compound & symmetry & theory & remark & result \\
\hline
Ga₂Si₂O₇ & P2₁/c & DFT-r2SCAN & - & electron polaron coupling constant α 1.84; electron polaron binding energy 141 meV; electron-polaron mass m_pol 0.58 m_e; mean energy of the longitudinal polar phonons 75 meV \\
Y₃MnO₆ & Cmc2₁ & r2SCAN+U & - & per-axis rms displacement of Y atoms from equilibrium at 298 K 0.068 Å; per-axis rms displacement of Mn atoms from equilibrium at 298 K 0.073 Å; per-axis rms displacement of O atoms from equilibrium at 298 K 0.081 Å \\
cubic Ca2Sn & Fm-3m & DFT-r2SCAN & without LO-TO splitting & ω_max(Γ) 177 cm-1 \\
Cs5Nb2S4Br9 & Immm & r2SCAN+rVV10 & - & per-axis rms displacement of Cs atoms from equilibrium at 0 K 0.051 Å; per-axis rms displacement of Nb atoms from equilibrium at 0 K 0.039 Å; per-axis rms displacement of S atoms from equilibrium at 0 K 0.056 Å; per-axis rms displacement of Br atoms from equilibrium at 0 K 0.053 Å \\